heavily doped CdTe (F-43m) with 1.56% substitution of Te by Br ([Br] = 2.3×10²⁰ cm⁻³), ordered array of neutral impurities with -43m local symmetry, at the pure host's r2SCAN+rVV10 lattice parameters | r2SCAN (remark: not checked against measurements) | avg. NN bond length at the Br atom: 2.942 Å | off-centre displacement of bromine: 0.00 Å | mean bond distance between the atom to be replaced and its first neighbours in the perfect host crystal: 2.822 Å